Cr2 Mo1 O6 V1 (R3, rhombohedral) (calculated at 300 K) was studied in r²SCAN+U, where its ω at 50% κ_ph accumulation equals 87 cm⁻¹ and its ω at 90% κ_ph accumulation equals 232 cm⁻¹.
Within r2SCAN meta-GGA, B4 Dy1 Mo1 (Pbam, orthorhombic) (calculated at 600 K) is found to have an ω at 50% κ_ph accumulation of 79 cm⁻¹ and an ω at 90% κ_ph accumulation of 203 cm⁻¹.
Within r²SCAN+rVV10, GeSe (R-3m) (at 300 K) is found to have an ω at 50% κ_ph accumulation of 47 cm⁻¹ and an ω at 90% κ_ph accumulation of 102 cm⁻¹.
Cr1 F1 O3 Se1 (P-1, triclinic) (calculated at 300 K) was studied in r²SCAN+U, where its ω at 50% κ_ph accumulation equals 66 cm⁻¹ and its ω at 90% κ_ph accumulation equals 229 cm⁻¹.
Within r2SCAN meta-GGA, ordered CuGa0.5Al0.5SeS (C2, monoclinic) (calculated at 300 K) is found to have an ω at 50% κ_ph accumulation of 34 cm⁻¹ and an ω at 90% κ_ph accumulation of 60 cm⁻¹.
Y4GeO8 (Pnma) (at 300 K) was studied in r2SCAN meta-GGA, where its ω at 50% κ_ph accumulation equals 72 cm⁻¹ and its ω at 90% κ_ph accumulation equals 196 cm⁻¹.
Co1 Cu1 Pt1 S4 (Imma, orthorhombic) (calculated at 300 K) was studied in r2SCAN meta-GGA, where its ω at 50% κ_ph accumulation equals 55 cm⁻¹ and its ω at 90% κ_ph accumulation equals 115 cm⁻¹.
NiFeS4 (P21/c) (at 600 K) was studied in r2SCAN meta-GGA, where its ω at 50% κ_ph accumulation equals 112 cm⁻¹ and its ω at 90% κ_ph accumulation equals 257 cm⁻¹.
Ba4 O1 Rb1 Sb3 (I4/mcm, tetragonal) (calculated at 300 K) was studied in r²SCAN+rVV10, where its ω at 50% κ_ph accumulation equals 30 cm⁻¹ and its ω at 90% κ_ph accumulation equals 107 cm⁻¹.
LiBC (P63/mmc) (at 300 K) was studied in r2SCAN meta-GGA, where its ω at 50% κ_ph accumulation equals 255 cm⁻¹ and its ω at 90% κ_ph accumulation equals 645 cm⁻¹.
Within r2SCAN meta-GGA, RuIn3 (P42/mnm) (at 600 K) is found to have an ω at 50% κ_ph accumulation of 38 cm⁻¹ and an ω at 90% κ_ph accumulation of 135 cm⁻¹.
S2 Tb1 (P21/c, monoclinic) (calculated at 600 K) was studied in r2SCAN meta-GGA, where its ω at 50% κ_ph accumulation equals 51 cm⁻¹ and its ω at 90% κ_ph accumulation equals 136 cm⁻¹.
Cu1 In1 O5 P1 (Pnma, orthorhombic) (calculated at 600 K) was studied in r2SCAN meta-GGA, where its ω at 50% κ_ph accumulation equals 52 cm⁻¹ and its ω at 90% κ_ph accumulation equals 182 cm⁻¹.
Ga1 La3 Ni1 S7 (P63, hexagonal) (calculated at 300 K) was studied in r2SCAN meta-GGA, where its ω at 50% κ_ph accumulation equals 34 cm⁻¹ and its ω at 90% κ_ph accumulation equals 82 cm⁻¹.
Within r²SCAN+rVV10, RhTe6Br3 (R-3c) (at 300 K) is found to have an ω at 50% κ_ph accumulation of 25 cm⁻¹ and an ω at 90% κ_ph accumulation of 96 cm⁻¹.
Within r2SCAN meta-GGA, Ag1 In5 O8 (F-43m, cubic) (calculated at 600 K) is found to have an ω at 50% κ_ph accumulation of 80 cm⁻¹ and an ω at 90% κ_ph accumulation of 259 cm⁻¹.